According to r²SCAN, Ag4Zn in Immm has a DOS near EF (about ±0.4 eV) of 0.264 states/eV per atom.

At the r²SCAN level, a (110) slab of InNb2Ru3 in P4/mmm (9.0 Å film) shows a surface energy of 1.8 J m-2.

At the r²SCAN level, Zn substituting for Al in In4AlP4As in I-4m2 (1 in 5) shows an a of 4.135 Å, a c of 29.34 Å, a mean dopant-site bond length (CN = 4) of 2.427 Å and a volume change per atom of -0.066 %.

At the HISS level, a (11-20) slab of AsSc2Se in R-3m (9.5 Å film) shows a DOS near EF (about ±0.2 eV) of 0.365 states/eV per atom.